[r²SCAN] lead tin sulfide PbSnS2 in C2/m, No. 12, V_Sn^{×} defect (site 1 of 3), pure-element reservoirs, 48-atom supercell: E_f = 0.62 eV
[LDA] Mo2WS3Se3 in P3m1, No. 156, V_Se^{×} defect (site 2 of 3), pure-element reservoirs, 36-atom supercell (remark: doubtful: it includes the strain energy of another functional's geometry): E_f = 3.01 eV
[PET-OMAD-S (machine-learned potential)] In4PSb3 in R3m, neutral Sb vacancy (site 2 of 3), 32-atom cell, from the pure elements: E_f = 2.04 eV
[r²SCAN] Nb12InAl3 in Pmmm, neutral Nb vacancy (site 4 of 5), 32-atom cell, from the pure elements: E_f = 2.06 eV
[HSE] NaSr2Ta3O9 in P-3m1, neutral Ta vacancy (site 1 of 2), 30-atom cell, from the pure elements (remark: doubtful: it includes the strain energy of another functional's geometry): E_f = 5.27 eV
[GGA-PBEsol] francium nickel sulfide Fr2Ni3S4 in Fmmm, No. 69, V_Fr^{×} defect, pure-element reservoirs, 36-atom supercell: E_f = 2.21 eV
[HSE] CdTlAsBr6 in P312, No. 149, Br_i^{×} defect, pure-element reservoirs, 27-atom supercell (remark: doubtful: it includes the strain energy of another functional's geometry): E_f = 1.40 eV
[HSE] yttrium iridium copper phosphide Y2Ir4CuP3 in P-4m2, No. 115, V_P^{×} defect (4-fold site), pure-element reservoirs, 40-atom supercell (remark: doubtful: it includes the strain energy of another functional's geometry): E_f = 3.18 eV